Zr(CH3)2Cp2 adsorbed on Al-terminated D023-ZrAl3(110) was studied in rev-vdW-DF2, where its ΔE_ZPE,ads equals 0.05 eV, its adsorbate net charge from Bader charge analysis equals -0.10 e, its adsorbate-induced work function change, one adsorbate per 2.45 nm² equals -0.80 eV and its highest harmonic vibrational frequency of the adsorbate equals 3159 cm-1. Within rev-vdW-DF2, SiCl₃CH₂CHCH₂ on (010)-oriented NiSi with a mixed Ni/Si terminating layer (crystal axes chosen so that b < a < c) is found to have a ΔE_ZPE,ads of 0.03 eV, an adsorbate net charge from Bader charge analysis of -1.26 e, an adsorbate-induced work function change, one adsorbate per 1.16 nm² of -0.37 eV and a highest harmonic vibrational frequency of the adsorbate of 2949 cm-1. the Si-terminated HfSi(210) slab with SiCl₃F adsorbed (bulk axes b < c < a) was studied in rev-vdW-DF2, where its ΔE_ZPE,ads equals 0.02 eV, its adsorbate net charge from Bader charge analysis equals -0.10 e, its adsorbate-induced work function change, one adsorbate per 1.07 nm² equals -0.25 eV and its highest harmonic vibrational frequency of the adsorbate equals 894 cm-1. I adatom on the Al-terminated (100) surface of NiAl was studied in rev-vdW-DF2, where its ΔE_ZPE,ads equals 0.01 eV, its adsorbate net charge from Bader charge analysis equals -0.73 e, its adsorbate-induced work function change, one adsorbate per 1.0 nm² equals 0.03 eV and its highest harmonic vibrational frequency of the adsorbate equals 108 cm-1. Within rev-vdW-DF2, Al(dmap)I2 adsorbed on Al-terminated Ni2Al3(10-11) (dmap: 1-dimethylamino-2-propoxide) (remark: some starts fell apart, so it may be short-lived) is found to have a ΔE_ZPE,ads of -0.01 eV, an adsorbate net charge from Bader charge analysis of -1.26 e, an adsorbate-induced work function change, one adsorbate per 1.93 nm² of -0.73 eV and a highest harmonic vibrational frequency of the adsorbate of 3075 cm-1. Within rev-vdW-DF2, SiBrI₃ adsorbed at the Si-terminated ZrSi₂(021) surface, indexed with c < a < b (remark: an adsorbed state has a lower form, perhaps behind a barrier; some starts fell apart, so it may be short-lived) is found to have a ΔE_ZPE,ads of -0.01 eV, an adsorbate net charge from Bader charge analysis of -0.41 e, an adsorbate-induced work function change, one adsorbate per 0.92 nm² of -0.23 eV and a highest harmonic vibrational frequency of the adsorbate of 400 cm-1. Within rev-vdW-DF2, cyclo-CH₂CHCHCH₂CHCHCHCH adsorbed on Rh(100) is found to have a ΔE_ZPE,ads of -0.04 eV, an adsorbate net charge from Bader charge analysis of -0.24 e, an adsorbate-induced work function change, one adsorbate per 1.16 nm² of -0.98 eV and a highest harmonic vibrational frequency of the adsorbate of 3003 cm-1. C₂H₄ on Al/Cu-terminated η2-CuAl(001) (axis setting b < c < a) was studied in rev-vdW-DF2, where its ΔE_ZPE,ads equals 0.03 eV, its adsorbate net charge from Bader charge analysis equals -1.33 e, its adsorbate-induced work function change, one adsorbate per 1.23 nm² equals 0.20 eV and its highest harmonic vibrational frequency of the adsorbate equals 2930 cm-1.